DFT results

[r2SCAN] Sr7Al12ReO24Se2 (space group R3m): ρ = 3.49 g cm⁻³, energy relative to the most stable decomposition products = 120 meV/atom, atomization energy per atom = 6.01 eV/atom
[r²SCAN+rVV10] In4SeS5 (space group Pmmn): hole polaron level depth (ε_pol − E_VBM) = 0.82 eV, energy gain upon hole self-trapping = 0.182 eV
[r2SCAN] Ta5W2 (space group R-3m), (11-20) face: E_vac − E_F = 4.87 eV
[r2SCAN] Ca3MgO4 (space group Pm-3m): E_form = -3.04 eV/atom
[HSE06] Zn3In2Te6 (space group C2): calculated minimum direct band gap = 1.78 eV, calculated E_g (with SOC) = 1.50 eV
[r2SCAN] NbAs (space group P-6m2) (remark: with most of the surface rearranged): elongation of the Wulff shape = 1.3, flatness of the equilibrium crystal shape = 1, surface area fraction of the dominant form on the equilibrium crystal shape = 57 %, mean surface energy of the equilibrium morphology = 1.863 J m-2, 5 nm particle formation energy = -0.528 eV/atom, Wadell sphericity of the Wulff polyhedron = 0.95
[HSE06+D3] Li2ZnGeTe4 (space group I-4): calculated minimum direct band gap = 2.17 eV, calculated E_g (with SOC) = 1.42 eV, ρ = 4.94 g cm⁻³, energy relative to the most stable decomposition products = 24 meV/atom
[RPBE] Ti4C2ON (space group R-3m), (01-18) face: adsorption energy of intact N2 (RPBE) = -0.23 eV